DFT results

At the DFT-r2SCAN level, the Sc–F complex (Sc$_\text{Si}$–F$_\text{i}$) in 4H-SiC (charge-state-specific ground-state geometry) (remark: not checked against measurements) shows a minimum principal component of the elastic dipole tensor, charge state +1, Fermi level at the valence band maximum (positive for expansion) of 23.8 eV, a middle eigenvalue of the elastic dipole tensor, charge state +1, E$_F$ at the valence band maximum (positive for lattice expansion) of 25.0 eV and a most positive principal value of the elastic dipole tensor for charge state +1, Fermi level pinned at the VBM (positive for an expansive defect) of 31.4 eV.